Computed values

Within ωB97M-V//ωB97X-D3(BJ), the gas-phase dissociative electron attachment e⁻ + AsH(NH2) → AsH + NH2⁻ (remark: not checked against measurements) is found to have a 0 K thermochemical threshold energy of 2.09 eV.

Within HSE06 ΔSCF on r²SCAN geometries, an In atom (neighbours O at 2.09, 2.15, 2.17, 2.24 and 2.39 Å; H at 1.82 Å; nearest metal In at 3.20 Å; 1.82 Å from the defect) at interstitial H (charge -1; as H on metal; nearest metals In at 1.8 Å, In at 1.9 Å, Ga at 2.8 Å, Ga at 3.0 Å and Ga at 3.7 Å) in a-InGaO (In:Ga = 3:1) (remark: not checked against measurements; a learned potential made the glass; usually not the lowest form at this charge; without the cell's charged background, about 0.2 eV higher per unit of positive charge) is found to have an In 3d XPS binding energy shift vs. the mean over In atoms in the defect-free film of -0.47 eV.